Computed values

Compound; Space group; Method; Remark; Result
CaCoCuGe2; I-4m2, no. 119; r²SCAN; -; resistivity times mean free path along worst axis 22.1 ×10⁻¹⁶ Ω m²
ordered Sr1.5Ca1.5Pd2; Amm2, no. 38; r²SCAN; -; "plasma frequency 2.16 eV; rms Fermi velocity 4.48 ×10⁵ m/s; resistivity times mean free path 49.1 ×10⁻¹⁶ Ω m²; lowest plasma frequency 1.84 eV; highest plasma frequency 2.59 eV; resistivity times mean free path along best axis 35.0 ×10⁻¹⁶ Ω m²"
CrPtZn2; Fm-3m, no. 225; r²SCAN; -; net moment 0.00 μB per atom
CuAuIn2; Amm2, no. 38; r²SCAN; -; states at Fermi level with spin-orbit coupling 0.31 per eV per atom
Rb2CoPt2Se4; C2/m, no. 12; r2SCAN+rVV10; -; "hole mass (along c) 5.0 m_e; hole mass (normal to the bc plane) 30 m_e"
Na2ZnHf2Se6; C2/m; HSE06; -; "calculated least direct gap 2.20 eV; calculated band gap with spin-orbit coupling 1.59 eV; calculated least direct gap with spin-orbit coupling 2.18 eV"
NbMoZn4; F-43m; r²SCAN; -; "colour CIELAB (L*) 79; colour CIELAB (a*) 1; colour CIELAB (b*) -2; colour CIELAB (C*) 2"
Ti2VRh9; P4/mmm; r²SCAN; -; resistivity times mean free path along worst axis 10.2 ×10⁻¹⁶ Ω m²
LaRhHg; Cmcm, no. 63; r²SCAN; -; states at Fermi level with spin-orbit coupling 0.50 per eV per atom
Pb2OClF; Cmme, no. 67; r²SCAN; -; bulk modulus 39 GPa
V6MoRu; Amm2, no. 38; r²SCAN; -; "interband ε2 (3 eV) 25; interband ε2 (5 eV) 11"
NbON; Fdd2, no. 43; r²SCAN; -; energy of formation -1.92 eV per atom
Mg14ZnSi; Amm2; r²SCAN; -; "colour CIELAB (L*) 95; colour CIELAB (a*) 0.00; colour CIELAB (b*) 0.00; colour CIELAB (C*) 1"
CsMgH3; R-3m, no. 166; r²SCAN; -; "shear modulus 20.2 GPa; Young's modulus 47.7 GPa; Poisson ratio 0.18; density 3.20 g/cm³; hydrostatic bulk modulus 25.0 GPa; universal anisotropy index 0.32"
TmNi4P2; P4_2/mnm, no. 136; r²SCAN; -; "nearest neighbours (Ni–P) 2.28 Å; nearest neighbours (Tm–P) 2.77 Å"
ordered Ni3Sb0.8As0.2; P4/mmm, no. 123; r²SCAN; -; net moment 0.09 μB per atom
Hg2Te2Cl; P-1, no. 2; r2SCAN+rVV10; -; "nearest neighbours (Hg–Te) 2.69 Å; nearest neighbours (Hg–Cl) 2.82 Å"
Pr2AuP3; Pnma, no. 62; r²SCAN; -; "elastic constant (C11) 135 GPa; elastic constant (C12) 55.1 GPa; elastic constant (C13) 67.0 GPa; elastic constant (C22) 152 GPa; elastic constant (C23) 42.1 GPa; elastic constant (C33) 103 GPa"
YAu2Zn; Pnma, no. 62; r²SCAN; -; "interband ε2 (3 eV) 9.4; interband ε2 (5 eV) 7.5"
Sr2Cu4InGa3; P-4m2, no. 115; r²SCAN; -; volume 19.6 Å³ per atom
Y4Pd12Cu; Im-3m, no. 229; r²SCAN; -; "reflectance (450 nm) 54 %; reflectance (550 nm) 56 %; reflectance (633 nm) 52 %; reflectance (650 nm) 53 %"
YHfPd2; R-3m, no. 166; r²SCAN; -; "interband ε2 (0.5 eV) 62; interband ε2 (0.75 eV) 47; interband ε2 (1 eV) 25; interband ε2 (1.25 eV) 20; interband ε2 (1.5 eV) 20; interband ε2 (2 eV) 12"
HoNi2Ge2; I4/mmm, no. 139; r²SCAN; -; volume 15.7 Å³ per atom
CaLa3Ru; Cm, no. 8; r²SCAN; -; resistivity times mean free path along worst axis 48.0 ×10⁻¹⁶ Ω m²
LaPd2GeSb; P4/nmm, no. 129; r²SCAN; -; volume 21.1 Å³ per atom
Ni4Pt5Zn; P4/mmm; r²SCAN; -; "mean Bader basin volume (Ni) 9.9 Å³; mean Bader basin volume (Pt) 16.8 Å³; mean Bader basin volume (Zn) 10.1 Å³"
Co2NiPd8; C2/m, no. 12; r²SCAN; -; "resistivity times mean free path along worst axis 15.9 ×10⁻¹⁶ Ω m²; spin polarisation of current 43 %"
MgFeNpO6; P-31c, no. 163; r2SCAN+U; -; energy of formation -2.42 eV per atom
Cs2Ni3InF12; R-3m, no. 166; r2SCAN+U; -; energy of formation -2.56 eV per atom
Yb5Re2O12; C2/m; r²SCAN; -; "sizes of spin moments (with spin-orbit coupling, Yb) 0.72 μB; net spin moment (with spin-orbit coupling) 3.54 μB per formula unit"
Ag2MoCl6; P-1; r2SCAN+U+rVV10; -; "field gradient Vzz (Ag) 7.30 ×10²¹ V/m²; field gradient's asymmetry (Ag) 0.28; field gradient Vzz (Mo) -11.9 ×10²¹ V/m²; field gradient's asymmetry (Mo) 0.05; quadrupole coupling size (Mo) 6.32 MHz; highest NQR line (Mo) 1.90 MHz"
ScTaSn; P4/nmm, no. 129; r²SCAN; elastically unstable; density 8.86 g/cm³